PBEsol predicts that cation-anion co-doped m-HfO$_{2}$ (P21/c), V on 6.25% of cation sites, N on 3.12% of anion sites (zero stress, one Hf$_{30}$V$_{2}$O$_{62}$N$_{2}$ special quasirandom structure (SQS)) (remark: not checked against measurements) has a mean electronic dielectric constant of 5.20.

ωB97M-V//ωB97X-D3(BJ) gives the gas-phase dissociation GeH3(OiPr)⁻ → GeH2(OiPr)⁻ + H (remark: not checked against measurements; the ion is at best metastable) a ΔE$_{diss}$(0 K) of 0.96 eV.